Within SevenNet-0 (machine-learned potential), a (001)-oriented surface of Ca₃Mg₂In₂ (Immm, #71) (10.5-Å-thick slab) is found to have a specific surface energy of 0.35 J/m².